## chlorine-passivated (2×1) reconstruction of the germanium (001) surface, outside the reaction site, reaction GeH2(g) → GeH2* (addition to dangling bonds; the Ge atom bridges the two sites) at the two atoms of one dimer (bare Ge and bare Ge), lateral cell area of 2.56 nm²
HSE06-D3(BJ)//r²SCAN+rVV10 results
remark: not checked against measurements
reaction energy (from the separated reactants to the product): -2.75 eV

## the reaction Al(CH3)* + H* → Al* + CH4* on Al-terminated Ni2Al3(10-11)
rev-vdW-DF2 results
remark: this method puts whole depositions too far uphill
reaction energy (each species adsorbed separately): 0.25 eV

## reaction Ir(EtCp)(chd)* → Ir(cyclo[CH2CHCHCHCHCH])(EtCp)* + H* on Ir(100), chd: 1,3-cyclohexadiene
r²SCAN+rVV10//rev-vdW-DF2 results
remark: this method puts whole depositions too far uphill; an adsorbed state has a lower form, perhaps behind a barrier; an adsorbate's ring lies on the surface, and has nearly left its metal
reaction energy (each species adsorbed separately): -4.44 eV

## reaction HfCpCl2* → HfCl2* + (Cp)* on Si-terminated HfSi(210) (axes b < c < a)
optB88-vdW//rev-vdW-DF2 results
remark: this method puts whole depositions too far uphill
reaction energy (each species adsorbed separately): 0.84 eV

## dissociation of H from adsorbed AlH2(N(CH3)2), leaving AlH(N(CH3)2)* with H* also adsorbed, on the Al/Ru-terminated (110) facet of RuAl
RPBE//rev-vdW-DF2 results
remark: this method puts whole depositions too far uphill
reaction energy (each species adsorbed separately): 0.07 eV

## α-cristobalite SiO2(101) with a single-silanol density of 4.9 nm⁻², reaction O-Al(iBu)2* + H → O-Al(iBu)* + isobutane (ligand's removal by a hydrogen atom; following O-H* + Al(iBu)3 → O-Al(iBu)2* + isobutane; the grafted Al is bonded to one O and one OH of the surface), lateral cell size 1.63 nm²
r²SCAN+rVV10 results
remark: not checked against measurements
reaction energy (from the separated reactants to the separated products): -0.88 eV
reaction energy (from the separated reactants to the adsorbed products, before desorption): -1.18 eV
desorption energy of the gaseous product: 0.30 eV

## the reaction N2O* → N2* + O* on Mo(110) precovered with 2.7 CH2CHCH2 per nm², 1.12 nm² cell
r²SCAN+rVV10//rev-vdW-DF2 results
remark: not checked against measurements; an adsorbed state may be short-lived; it may split as it lands
reaction energy (each species adsorbed separately): -3.29 eV

## reaction Co(EtCp)* + H* → Co* + EtCpH* on Co/Si-terminated CoSi2(110), EtCpH: 1-ethylcyclopentadiene
optB88-vdW//rev-vdW-DF2 results
remark: this method puts whole depositions too far uphill
reaction energy (each species adsorbed separately): -0.50 eV

## glassy TeO2, reaction Te-O + H2O → Te-OH + H-O of one molecule with one Te-O bond, single 2.11 Å bond picked for low TS energy, attacked Te 4-fold coordinated by O, leaving O 2-fold coordinated by Te, bond angle at that O 125°
rev-vdW-DF2 on r²SCAN+rVV10 geometries results
remark: the same calculation in r2SCAN+rVV10 missed its lab check on reaction energies; a learned potential made the glass; other bonds change too
reaction energy (from the free gas and the empty glass, negative if favourable): -0.03 eV

## dissociation of adsorbed SiHCl3 into adsorbed SiHCl2 and Cl on Co/Si-terminated CoSi(100) at a preadsorbed Si coverage of 13.7 nm⁻², lateral cell area: 1.17 nm²
optB88-vdW//rev-vdW-DF2 results
remark: not checked against measurements
reaction energy (each species adsorbed separately): -1.10 eV

## AlHCl2* → AlHCl* + Cl* on the Al-terminated NiAl(100) surface
r²SCAN+rVV10//rev-vdW-DF2 results
remark: this method puts whole depositions too far uphill
reaction energy (each species adsorbed separately): -0.35 eV

## reaction Rh(CH2CHCHCH2)(Cp)* + O* → Rh(CH2CHCHCH)(Cp)* + OH* on Rh(100)
r²SCAN+rVV10//rev-vdW-DF2 results
remark: this method puts whole depositions too far uphill; an adsorbate's ring lies on the surface, and has nearly left its metal
reaction energy (each species adsorbed separately): -0.38 eV

## fluorinated β-Ga2O3 (010) surface with an F coverage of 11.6 nm⁻², ligand transfer F* + GeCl4 → Cl* + GeFCl3, which hands Cl to a top Ga atom (originally bonded to 3 F and 2 O), A = 1.37 nm² per surface cell
ωB97M-V//r²SCAN+rVV10 results
remark: not checked against measurements; the ligand ends on another atom; the surface is metastable, as it has a lower form
reaction energy (from the most strongly bound state found to the separated products): 1.04 eV

## glassy LaAlO3, reaction La-O + H2 → La-H + H-O of one molecule with one La-O bond, for cleavage of one typical La–O bond of length 2.5 Å, La center bound to 8 O, departing O bound to 1 Al and 3 La, angles at O of 92°, 98° and 104° to the bond
PBE0-D3(BJ) on r²SCAN+rVV10 geometries results
remark: the same calculation in r2SCAN+rVV10 missed its lab check on reaction energies; a learned potential made the glass; other bonds change too; the search is unsure in glasses with a metal; includes a lasting rearrangement of the glass
reaction energy (from the free gas and the empty glass, negative if favourable): 1.55 eV

## reaction Al(N(CH3)2)3* + ZrI4* → Al(N(CH3)2)3I* + ZrI3* on Al-terminated D023-ZrAl3(110)
rev-vdW-DF2 results
remark: this method puts whole depositions too far uphill
reaction energy (each species adsorbed separately): 0.77 eV

## dissociation of adsorbed H2O into OH* and H* on Ru(0001) bearing 1.3 1,5-cyclooctadiene per nm², 1.59 nm² cell, cod: 1,5-cyclooctadiene
r²SCAN+rVV10//rev-vdW-DF2 results
remark: not checked against measurements
reaction energy (each species adsorbed separately): -0.57 eV

## hydroxylated (110) face of rutile SnO2 with 4.7 terminal OH and 4.7 bridging OH per nm², reaction O-H* + Ti(NMe2)4 → O-Ti(NMe2)3* + HNMe2 (first ligand exchange), lateral cell area of 1.29 nm²
rev-vdW-DF2//r²SCAN+rVV10 results
remark: not checked against measurements; sensitive to the slab's thickness
reaction energy (from the separated reactants to the separated products): -0.80 eV
reaction energy (from the separated reactants to the adsorbed products, before desorption): -1.43 eV
desorption energy of the gaseous product: 0.62 eV

## glassy TiO2, reaction Ti-O + CH3OH → Ti-OCH3 + H-O of one molecule with one Ti-O bond, lowest located in a site search for this bond type
r²SCAN on r²SCAN+rVV10 geometries results
remark: the same calculation in r2SCAN+rVV10 missed its lab check on reaction energies; a learned potential made the glass; the search is unsure in glasses with a metal; the attacked bond doesn't fully break; includes a lasting rearrangement of the glass
reaction energy (from the free gas and the empty glass, negative if favourable): 0.30 eV

## the reaction HCl* → Cl* + H* on Si-terminated NiSi2(111) precovered with 15.6 Ni per nm², 1.15 nm² cell
rev-vdW-DF2 results
remark: not checked against measurements
reaction energy (each species adsorbed separately): -0.52 eV

## reaction AlH(N(CH3)2)* → AlH* + N(CH3)2* on Al/Cu-terminated θ-CuAl2(101)
RPBE//rev-vdW-DF2 results
remark: this method puts whole depositions too far uphill
reaction energy (each species adsorbed separately): 0.12 eV

## the reaction CH3C(O)CHCHCHCH* + O* → CH2C(O)CHCHCHCH* + OH* on Pt(111)
RPBE//rev-vdW-DF2 results
remark: not checked against measurements
reaction energy (each species adsorbed separately): 0.05 eV

## 2×1-reconstructed Si0.5Ge0.5(100) surface, one F per dimer atom, etch step F(g) → F (on its neighbour Si), with none of the surface's bonds parted, though Ge-Si is stretched to 3.0 Å (the first reaction of F• near the Ge-Si back bond of (*Si)2(*SiF)GeF), near the site: one Si atom starts bonded to Si at 2.35, Ge at 2.39, Ge at 2.40, Ge at 2.40 Å, 1.22 nm² cell
RPBE//r²SCAN+rVV10 results
remark: not checked against measurements; its electronic state is in doubt; one random arrangement of the alloy
reaction energy (from the separated reactants to the product): -3.45 eV

## reaction TaCp(CO)2* → TaCp(CO)* + CO* on N-terminated ε-TaN(10-11)
r²SCAN+rVV10//rev-vdW-DF2 results
remark: this method puts whole depositions too far uphill; a pose with a barely broken bond is lower
reaction energy (each species adsorbed separately): -0.52 eV

## otherwise adsorbate-free InP(110) surface, reaction Ga(CH3)2* → GaCH3* + CH3* (decomposition of an adsorbed fragment; the group's CH3 moves to a surface In atom that is bonded to its site, and its Ga atom bonds to a surface P atom that is two bonds from its site) at two bonded surface atoms (In-CH3 and P-Ga(CH3)2), lateral cell area of 1.47 nm²
r²SCAN+rVV10 results
remark: not checked against measurements
reaction energy: 0.34 eV
reaction energy (to the product, at the best site found): 0.25 eV

## glassy InGaZnO4, reaction Ga-O + HBr → Ga-Br + H-O of one molecule with one Ga-O bond, lowest located in a site search for this bond type
r²SCAN+rVV10 results
remark: this method missed its lab check on reaction energies; a learned potential made the glass; the search is unsure in glasses with a metal; includes a lasting rearrangement of the glass
reaction energy (from the free gas and the empty glass, negative if favourable): -0.99 eV

## SiCl2N(CH3)2* → N(CH3)2* + SiCl2* on the Ni/Si-terminated NiSi(010) surface (b < a < c)
optB88-vdW//rev-vdW-DF2 results
remark: not checked against measurements
reaction energy (each species adsorbed separately): -0.28 eV

## Hf(CH3O)(ads) → Hf(ads) + CH3O(ads) on HfN(100) with mixed Hf/N termination
rev-vdW-DF2 results
remark: this method puts whole depositions too far uphill
reaction energy (each species adsorbed separately): 0.83 eV

## glassy Al2SiO5, reaction Si-O + H2 → Si-H + H-O of one molecule with one Si-O bond, lowest located in a site search for this bond type
rev-vdW-DF2 on r²SCAN+rVV10 geometries results
remark: the same calculation in r2SCAN+rVV10 missed its lab check on reaction energies; a learned potential made the glass; the search is unsure in glasses with a metal
reaction energy (from the free gas and the empty glass, negative if favourable): 0.61 eV

## hydroxylated hexagonal La2O3(0001) with a surface OH concentration of 10.0 × 10¹⁴ cm⁻², reaction OH* + aniline → NHPh* + H2O (surface group's replacement), lateral cell area of 1.20 nm²
ωB97M-V//r²SCAN+rVV10 results
remark: not checked against measurements; the product isn't quite the equation's
reaction energy (from the separated reactants to the separated products): 0.72 eV
reaction energy (from the separated reactants to the adsorbed products, before desorption): 0.02 eV
desorption energy of the gaseous product: 0.70 eV

## Cl-terminated Si(100)-(2×1), one Cl per dimer atom, etch step (*Si)SiCl3 + *Si-Cl → *Si-*Si + SiCl4(g), where the two that stay were already bonded before the step (SiCl4 leaving, with a neighbour's Cl; once the site has reacted with 2 Cl2; Ge in place of one of the site's Si neighbours), A = 1.18 nm² per surface cell
r²SCAN+rVV10 results
remark: not checked against measurements; includes the strain of a crowded layer; other bonds change too
reaction energy (to the adsorbed products, before desorption): -1.16 eV

## hydroxylated monoclinic-phase HfO2 (-111), OH site density 2.3 per nm² terminal plus 2.3 per nm² bridging, reaction O-H* + O-Zr(OH)3* → (O)2Zr(OH)2* + H2O (condensation; following O-H* + ZrCl4 → O-ZrCl3* + HCl and then O-ZrCl3* + H2O → O-ZrCl2(OH)* + HCl and then O-ZrCl2(OH)* + H2O → O-ZrCl(OH)2* + HCl and then O-ZrCl(OH)2* + H2O → O-Zr(OH)3* + HCl; the grafted Zr is bonded to two O and one OH of the surface), lateral cell area of 1.31 nm²
r²SCAN+rVV10 results
remark: not checked against measurements
reaction energy (to the separated products): 2.10 eV
reaction energy (to the separated products, at the best site found): 1.97 eV
reaction energy (to the adsorbed products, before desorption): 0.82 eV
desorption energy of the gaseous product: 1.28 eV

## glassy SrTiO3, reaction Ti-O + H2 → Ti-H + H-O of one molecule with one Ti-O bond, one scissile bond (1.79 Å, chosen for a low TS), attacked Ti center bound to 5 O, leaving-group O to 1 Ti and 3 Sr at 108°, 119° and 131° to the scissile bond
r²SCAN on r²SCAN+rVV10 geometries results
remark: the same calculation in r2SCAN+rVV10 missed its lab check on reaction energies; a learned potential made the glass; other bonds change too; the search is unsure in glasses with a metal; reducing the cations instead may be far more favourable; the attacked bond doesn't fully break
reaction energy (from the free gas and the empty glass, negative if favourable): 0.38 eV